At the DFT (PBEsol) level, cubic HgPb3S4 (space group P-43m, #215) (remark: doubtful: the cell is unstable against strain in DFT) shows an elastic constant C11 of 45.64 GPa, an elastic constant C12 of 42.00 GPa and an elastic constant C44 of -15.13 GPa. According to SevenNet-0 (machine-learned potential), tetragonal RuMnV6 (space group P4/mmm, #123) has an elastic constant C11 of 190.6 GPa, an elastic constant C12 of 219.4 GPa, an elastic constant C13 of 191.9 GPa, an elastic constant C33 of 260.3 GPa and an elastic constant C44 of -13.60 GPa. According to SevenNet-0 (machine-learned potential), trigonal InCu2AgAu2 (space group P3m1, #156) has an elastic constant C11 of 110.2 GPa, an elastic constant C12 of 111.3 GPa, an elastic constant C13 of 87.73 GPa, an elastic constant C33 of 144.7 GPa and an elastic constant C44 of -19.56 GPa. At the SevenNet-l3i5 (machine-learned potential) level, rhombohedral ordered Cd0.5Zn2.5Ga2 (space group R-3m, #166) shows an elastic constant C11 of 45.92 GPa, an elastic constant C12 of 53.15 GPa, an elastic constant C13 of 52.45 GPa, an elastic constant C33 of 76.59 GPa and an elastic constant C44 of 3.83 GPa. At the PET-OMat-S (machine-learned potential) level, trigonal MoZrSi2C4 (space group P3m1, #156) shows an elastic constant C11 of 295.4 GPa, an elastic constant C12 of 103.1 GPa, an elastic constant C13 of 110.3 GPa, an elastic constant C33 of 365.1 GPa and an elastic constant C44 of -34.04 GPa. According to r2SCAN meta-GGA, tetragonal LaSb (lanthanum monoantimonide) (space group P4/mmm, #123) has an elastic constant C11 of 119.4 GPa, an elastic constant C12 of 26.21 GPa, an elastic constant C13 of 35.45 GPa, an elastic constant C33 of 94.43 GPa and an elastic constant C44 of -2.17 GPa. According to DFT (PBEsol), tetragonal AgAuZr (space group I4mm, #107) (remark: doubtful: the cell is unstable against strain in DFT) has an elastic constant C11 of 156.4 GPa, an elastic constant C12 of 162.3 GPa, an elastic constant C13 of 112.6 GPa, an elastic constant C33 of 249.4 GPa and an elastic constant C44 of 64.75 GPa. At the SevenNet-l3i5 (machine-learned potential) level, tetragonal La2GdO4Cl (space group P4/mmm, #123) shows an elastic constant C11 of 140.5 GPa, an elastic constant C12 of 54.05 GPa, an elastic constant C13 of 14.68 GPa, an elastic constant C33 of 59.82 GPa and an elastic constant C44 of -11.34 GPa. At the PET-OMat-S (machine-learned potential) level, In8Al (space group I4/mmm) shows an elastic constant C11 of 56.25 GPa, an elastic constant C12 of 30.00 GPa, an elastic constant C13 of 36.05 GPa, an elastic constant C33 of 43.52 GPa and an elastic constant C44 of 15.65 GPa. According to r2SCAN meta-GGA, cubic RuW (space group Pm-3m, #221) (remark: doubtful: the cell is unstable against strain in DFT) has an elastic constant C11 of 199.4 GPa, an elastic constant C12 of 348.1 GPa and an elastic constant C44 of 115.7 GPa. At the r2SCAN meta-GGA level, cubic SnIr2Cr (space group Fm-3m, #225) (remark: doubtful: the cell is unstable against strain in DFT) shows an elastic constant C11 of 197.4 GPa, an elastic constant C12 of 237.8 GPa and an elastic constant C44 of 129.3 GPa. At the SevenNet-0 (machine-learned potential) level, tetragonal Al4Ag2PtCo (space group P4mm, #99) shows an elastic constant C11 of 135.7 GPa, an elastic constant C12 of 103.0 GPa, an elastic constant C13 of 95.51 GPa, an elastic constant C33 of 129.6 GPa and an elastic constant C44 of -1.25 GPa.